DFT results

Formula & Case & Theory & Remark & Shift of the top interface's electron barrier from the unmodified interface's [eV] \\
\hline
short-circuited Ru(0001)/Hf$_{0.5}$Zr$_{0.5}$O$_2$(111)/Ru(0001) capacitor with a polar Pca2_1 film & 6 cation planes, ordered alloy film, hcp Ru strained in-plane to the film, monodomain with abrupt interfaces, P from cubic fluorite, top electrode's first atomic layer swapped entirely for Al, down-polarized (away from the top interface) & LDA on r2SCAN+rVV10 geometries & not checked against measurements & -0.64 \\
a shorted capacitor of polar (Pca21) Hf0.5Zr0.5O2 (001) between Ti-ended TiN(111) electrodes & 8 cation planes thick, ordered alloy, rock-salt TiN strained to fit the film, abrupt single-domain model, polarization counted from cubic fluorite, with Mo in place of the metal of the electrode's first plane at its top interface, polarized away from the top interface & TASK on r2SCAN+rVV10 geometries & not checked against measurements; the film became distorted at an interface; the reference film became distorted at an interface & 0.52 \\
short-circuited Mo(110)/Hf$_{0.5}$Zr$_{0.5}$O$_2$(001)/Mo(110) capacitor with a polar Pca2_1 film & 8 cation planes, ordered alloy, bcc Mo strained to fit the film, single-domain abrupt model, P vs cubic fluorite, top-interface electrode layer of Al instead of Mo, P↓ away from the top & TASK on r2SCAN+rVV10 geometries & not checked against measurements; an electrode reconstructed & -0.29 \\
shorted MIM capacitor with a wurtzite Al$_{0.67}$Sc$_{0.33}$N(0001) dielectric and Pt(111) electrodes & N = 8 cation planes, ordered alloy, minority cation in zigzag chains, fcc Pt strained to the film, abrupt monodomain model, W monolayer substituted for the interfacial electrode plane at the top, polarization directed at the top interface & PBEsol on r2SCAN+rVV10 geometries & not checked against measurements; an electrode reconstructed & -0.63 \\